Computed values

Ag<sub>6</sub>GaBi (Pmm2), -0.75% biaxial strain in the (001) plane by GGA-PBE → longest distance from Ga to its first shell of neighbours 3.141 Å, strain normal to the (001) plane 0.902 %
Cu2GaAlO4 (C2/m), -1% biaxial strain in the (001) plane by GGA-PBE → longest distance from Ga to its first shell of neighbours 2.020 Å
InGaO<sub>3</sub> (Cm), +1.5% biaxial strain in the (100) plane by GGA-PBE → longest distance from Ga to its first shell of neighbours 2.148 Å, strain normal to the (100) plane -2.397 %
ordered Ga<sub>1.5</sub>Al<sub>0.5</sub>O<sub>3</sub> (Cm), +0.75% uniaxial strain along [001] by GGA-PBE → longest distance from Ga to its first shell of neighbours 2.128 Å, mean transverse strain -0.227 %
Ga<sub>2</sub>AlAs<sub>2</sub>Sb (Imm2), -1.5% uniaxial strain along [100] by r²SCAN → longest distance from Ga to its first shell of neighbours 2.597 Å, mean transverse strain 0.342 %
manganese gallium nitride (P4/mmm), +3% biaxial strain in the (001) plane, other dimensions held by GGA-PBEsol (remark: not the ground state) → longest distance from Ga to its first shell of neighbours 2.728 Å
ThCoGa4 (Cmcm) by r²SCAN → longest distance from Ga to its first shell of neighbours 3.278 Å
ordered In<sub>0.5</sub>Ga<sub>0.5</sub>Se<sub>0.5</sub>Te<sub>0.5</sub> (Fmmm) by GGA-PBE → longest distance from Ga to its first shell of neighbours 2.677 Å